Q: What does r²SCAN+rVV10 give for TlIn2I3 [P21/m]?
A: The average Bader volume of Tl is 30.2 Å³, the average Bader volume of In is 28.4 Å³ and the average Bader volume of I is 44.8 Å³.